Computed values

r²SCAN run on RbGaBr2Cl (#2) finished: average Br nearest-neighbor distance = 2.393 Å